Calculated properties

Calculations on the removal of one surface atom as AuCl3(g) on initially bare Au(100), after adsorbing 11.9 Cl per nm² (1.34 nm² cell) with rev-vdW-DF2//r2SCAN+rVV10 (remark: not checked against measurements; a rebuilt layer, which a real surface needn't reach; an upper bound) yield an E_removal (easiest site found, any ligands from the surface) of 2.15 eV.
Calculations on the removal of one surface atom as Co(g) on initially bare Si-Co-Si-trilayer-terminated CoSi₂(111) after adsorption of 16.4 Br per nm² (1.10 nm² slab cell) with rev-vdW-DF2//r2SCAN+rVV10 (remark: not checked against measurements; a rebuilt layer, which a real surface needn't reach; an upper bound; r2SCAN+rVV10's magnetism here may be an artefact) yield an E_removal (easiest site found, any ligands from the surface) of 5.94 eV.
Calculations on the removal of one surface atom as AlBr3(g) on AlN(101̄0) terminated by one NH₂ per top Al and one H per top N, after NH₂→Br substitution of 6.5 per nm² (0.93 nm² slab cell) with r2SCAN+rVV10 (remark: not checked against measurements; an upper bound) yield an E_removal (easiest site found, any ligands from the surface) of 4.64 eV.
Calculations on the removal of one surface atom as ZrBr4(g) on initially bare monoclinic ZrO2(-111), after replacing 6.8 O per nm² by 2 Br each (1.33 nm² cell) with HSE06//r2SCAN+rVV10 (remark: not checked against measurements; a rebuilt layer, which a real surface needn't reach; an upper bound) yield an E_removal (easiest site found, any ligands from the surface) of -0.22 eV.